DFT results

At the PBEsol level, randomly located nickel vacancy defects (V_Ni) in trinickel aluminide (Pm$\bar{3}$m, No. 221) (defect concentration 8% on the Ni sublattice, 5.8 per 100 sites overall, FM starting configuration) shows a shortest distance from Al to the nearest Al of 3.27 Å, a shortest distance from Al to the nearest Ni of 2.39 Å and a shortest distance from Ni to the nearest Ni of 2.40 Å.